Computed values

When Be7O6S (R3) is calculated with r2SCAN+rVV10, the D_calc is 2.92 g/cm^3, the E_hull (compound itself excluded from the hull) is 163 meV/atom and the cohesive energy is 5.97 eV/atom.

When Be2P2O7 (Pnma) is calculated with DD-RSH-CAM, the computed DD-RSH-CAM minimum direct gap minus fundamental gap is 0.02 eV.

When AlHfSi (010) (Cmcm) is calculated with r2SCAN meta-GGA, the WF is 4.06 eV.

We ran r2SCAN meta-GGA on Ba2LiNaB12Se2 (C2/m) and found that its elongation of the Wulff polyhedron is 1.04, its flatness of the Wulff polyhedron is 3.86, its largest {hkl} Wulff area fraction is 63 %, its weighted surface energy of the Wulff shape is 0.74 J/m^2, its formation energy at a particle size of 5 nm is -0.541 eV/atom and its particle sphericity from the Wulff construction is 0.69.

We ran HSE06 hybrid DFT on Er2Rb3SbS6 (C2/m) (remark: 4f levels left out) and found that its computed VBM–CBM gap is 3.09 eV.

When Re4Te5S3 (R3m) is calculated with r2SCAN+rVV10, the volume per atom is 22.1 Å3/atom.

When Y3LuO6 (R-3) is calculated with HSE06 hybrid DFT, the ΔH_f is -3.69 eV/atom.

We ran r2SCAN meta-GGA on the (20-21) surface of Lu2OsAl3 (P63/mmc) and found that its γ_surf is 1.77 J/m^2.

We ran r2SCAN+rVV10 on Li2TeO4 (C2/c) and found that its bulk modulus B_0 is 78 GPa.

We ran DFT (PBEsol) on RuZrB (Pmma) and found that its ΔH_f is -0.73 eV/atom.

When Ni3GeSi5 (P3m1) is calculated with r2SCAN meta-GGA, the bulk modulus B_0 is 154 GPa.

Measurements on MgAl2O4 (spinel, Fd-3m) find a mean surface energy of 1.8 J/m² (surface enthalpy, derived indirectly, oxide melt solution calorimetry). When the (100) surface of MgAl2O4 spinel (Fd-3m) (another cut) is calculated with r2SCAN+rVV10, the γ_surf is 1.87 J/m^2.

When W2InCuO8 (C2/c) is calculated with HSEsol, the net spin moment is 0.00 μ_B/atom.

We ran r2SCAN meta-GGA on Al4Zn7Cd3Se15 (P1) and found that its D_calc is 4.85 g/cm^3, its E_hull (compound itself excluded from the hull) is 22 meV/atom and its cohesive energy is 3.13 eV/atom.

When GdKCs2H6 (Fm-3m) is calculated with an estimate of Ce³⁺'s light (r2SCAN+U ΔSCF and a learned potential's force constants), the estimated Stokes shift for trivalent cerium is 0.23 eV and the estimated FWHM of each of the two Ce³⁺ emission bands at 300 K is 311 meV.

When GaSiS (R-3m) is calculated with optB86b-vdW, the D_calc is 3.33 g/cm^3 and the E_hull (compound itself excluded from the hull) is 26 meV/atom.